Computed values

PBEsol on HSE06 geometries gives indium at the gallium position complexed with iron at the gallium position (In_Ga–Fe_Ga) in monoclinic gallium(III) oxide (charge 0, spin 5/2, on the Ga site with 6 O at a mean 2.00 Å and the Ga site with 6 O at a mean 2.00 Å, about C1 symmetry, nucleus: Fe with 6 O at 1.94 to 2.12 Å, part of the defect and with the most spin) a N↑ − N↓ in the atom's Voronoi cell of 4.051 electrons.

r²SCAN+rVV10 predicts that H_Se defect in a free-standing 1T-PtSe2 monolayer (remark: such values missed their lab check) has a (0/1−) acceptor level below the conduction band of 0.38 eV.

hybrid DFT (HSE06) gives Cl on O's site next to Y on Al's site in α-Al2O3 [R-3c] (charge +2, spin 1/2, about C1 symmetry, nucleus: Al with 6 O at 1.84 to 1.96 Å, 1.93 Å from the atom with the most spin) an aluminum-27 nuclear quadrupole coupling eQV_zz/h of 3.28 MHz, an asymmetry parameter of the electric-field-gradient (EFG) tensor of 0.76, a N↑ − N↓ in the atom's Voronoi cell of -0.002 electrons, a l = 0 projected spin population in the atom's PAW sphere of -0.002 electrons, a p-orbital spin population in the atom's PAW sphere of -0.002 electrons and an integrated d spin density inside the atomic PAW sphere of 0.001 electrons.

DFT (LDA) predicts that a parallel-stacked CdCl2 (top)/HfSe2 (bottom) bilayer in the AbC AbC configuration (stacking sequence read from the bottom up, capital letters denote anions, lattice-matched by strain) (remark: not checked against measurements) has an interlayer distance between facing atomic planes of 2.906 angstrom, an electrostatic potential offset between vacuum plateaus (top minus bottom) of 87.2 mV, a rigid-layer shear mode frequency of 16.1 1/cm and a rigid-layer LBM frequency of 30.7 1/cm.

HSE06//r²SCAN+rVV10 gives a slab of GaN(0001) passivated with NH2 on ¾ of its uppermost Ga atoms and NH3 on the remaining ¼, after one-for-one replacement of NH2 by Cl to a coverage of 5.7 Cl/nm² (1.05 nm² surface cell) (remark: the polar slab has an unscreened field) a valence band edge of the top half of the slab, referenced to the vacuum level of -6.60 eV and a conduction band edge of the slab's upper half on the absolute (vacuum) scale of -2.90 eV.

RPBE//rev-vdW-DF2 predicts that Rh–O bond cleavage in adsorbed RhO on Rh(100), leaving Rh* and O* (remark: this method puts whole depositions too far uphill) has a reaction energy relative to isolated adsorbed species, without coadsorbate interactions of -0.13 eV.

RPBE gives Nb diffusion along the (11-21)[1-100] symmetric tilt grain boundary in hcp Ru (remark: the same calculation in r2SCAN missed its lab check) a segregation energy relative to the most stable site in bulk Ru (negative = favourable) of -0.32 eV.

PBEsol at r²SCAN's lattice gives Sn on C's site next to interstitial H in C [Fd-3m] (charge +1, nearly C3v symmetry, local vibrational mode: the 2nd highest of 2, a bend or wag of H across its bond to C, 2-fold degenerate) a harmonic wavenumber of 1486 1/cm.

DFT (r2SCAN) gives Ho-doped, O-deficient tetragonal Hf0.5Zr0.5O2 (P42/nmc) with Ho on 18.8% of cation sites and compensating vacancies on 4.69% of O sites (stress-free, Hf13Zr13Ho6O61 SQS supercell, one configuration) (remark: not checked against measurements; the tetragonal cell is distorted, and is tetragonal only on average; nearer to cubic than to tetragonal) a short lattice constant of the pseudocubic cell of 5.139 angstrom, an intermediate pseudocubic lattice constant of 5.149 angstrom and a max(a_pc, b_pc, c_pc) of 5.150 angstrom.

DFT (PBEsol) predicts that the NbOI2-type TaOClBr monolayer with Cl-bridged metal dimers (Cl and Br alternating on the bridges) (in a form with the metals paired across the other halogen, from a polar start, on its own relaxed lattice) (remark: not checked against measurements; it has no polar well) has an E_rel (reference: polar structure) of 15.79 meV per 8-atom cell.

LAK on r²SCAN geometries predicts that an O atom (bonded to 1 In and 2 Ga at 1.85 to 2.08 Å) in non-crystalline In-Ga oxide of metal composition In:Ga = 1:2 (defect-free, melt-quenched sample 5) (remark: such values missed their lab check; a learned potential made the glass) has a NQCC C_Q for ¹⁷O of 4.47 MHz.

PBEsol (partly with r²SCAN force constants) + T-matrix and Boltzmann transport gives manganese at the gallium position (Mn_Ga) in ZnInGaO4 (indium gallium zinc oxide) [R3m] (ordered host lattice, charge-neutral defect with 4 unpaired electron spins, N_defect = 1 x 10^20 cm^-3) (remark: the same calculation in r2SCAN missed its lab check; leaves out scattering by the defect's spin or reorientation; the real, disordered material conducts heat much less well) an avg. phonon-defect relaxation rate 1/τ_def (f = 0.5 THz) of 0.0035 ns⁻¹, an avg. phonon-defect relaxation rate 1/τ_def (f = 1 THz) of 0.050 ns⁻¹, an avg. phonon-defect relaxation rate 1/τ_def (f = 1.5 THz) of 0.28 ns⁻¹, an avg. phonon-defect relaxation rate 1/τ_def (f = 2 THz) of 0.98 ns⁻¹, an avg. phonon-defect relaxation rate 1/τ_def (f = 3 THz) of 13 ns⁻¹ and an avg. phonon-defect relaxation rate 1/τ_def (f = 4 THz) of 9.6 ns⁻¹.